formula  space group  expt.  theory  result
AuCdKS$_2$  P2/c, monoclinic  -  HISS  calculated direct gap E$_g$,dir 3.854 eV; orientationally averaged effective hole mass (harmonic average) 0.909 mₑ
RhSbZn  F-43m, cubic  -  DFT (LDA)  electronic DOS in a window of about ±0.4 eV centered on the Fermi energy 0.566 states/eV per atom
orthorhombic barium disilicide  -  band gap = 1.3 eV (orthorhombic BaSi2 type, 300 K, indirect)  M05-2X  calculated widest band gap in the vicinity of the Fermi level 3.108 eV; calculated energy gap between occupied and unoccupied states 3.108 eV
Ir$_5$Ru$_4$V$_4$  I4/m, tetragonal  -  PET-MAD-S 1.6 (machine-learned potential)  mean atomic volume 13.8 Å³ per atom